DFT results

Mg4HfN4 [P-43m, #215], neutral hafnium-on-magnesium antisite defect (site 1 of 2), 36 atoms/cell by GGA-PBE (remark: doubtful: the moment doesn't fit the electron count, so bands are partly filled on this k-mesh) -> theoretical widest band gap in the vicinity of the Fermi level 2.215 eV, theoretical E_LUMO − E_HOMO 0.000 eV
HfNCl, vanadium substitutional on hafnium in a sheet, 1 out of 8 by LDA -> theoretical widest band gap in the vicinity of the Fermi level 1.571 eV, theoretical E_LUMO − E_HOMO 0.000 eV
Al3PAsSb [P3m1, #156], tin substitutional on phosphorus, 1 out of 4 by r²SCAN -> substitutional energy 2.33 eV
ordered MoS1.25Se0.75 [P3m1, #156], indium substitutional on molybdenum (site 3 of 4), 1 out of 12 by PBE+D3(BJ) -> theoretical E_LUMO − E_HOMO 0.000 eV
BiSbTe3 [P21/m], sheet, 2 layers by optB86b-vdW -> EA 4.50 eV
Cu4Mn2SnPtS8 [Amm2, #38] by MACE-MPA-0 (machine-learned potential) -> mean atomic volume 19.6 Å^3/atom
MnAsPO6 [P312, #149] by GGA-PBEsol -> total magnetic moment per atom 0.56 μ_B/atom
hcp Ni(0001) slab, thickness t = 10.2 Å by GGA-PBEsol (remark: doubtful) -> total magnetic moment per atom 0.65 μ_B/atom